Compound & Space group & Method & Remark & Average electron effective mass [mₑ] \\
\hline
magnesium mercury telluride MgHgTe2 & No. 8 & TASK & - & 0.18 \\
Hg2Be2SeS3 & No. 6 & optPBE-vdW & - & 0.16 \\
BaSiTeO6 & No. 188 & DFT (PBEsol) & - & 0.55 \\
HgPbBr2I2 & No. 12 & HSE06+D3(BJ) & doubtful & 0.27 \\